rev-vdW-DF2 run on monoclinic MnPTe3 (space group C2/m) finished: mean first-shell distance at the Te site = 2.589 angstrom
PBEsol run on monoclinic KSc2AgTe4 (space group P2/m) finished: mean first-shell distance at the Te site = 2.992 angstrom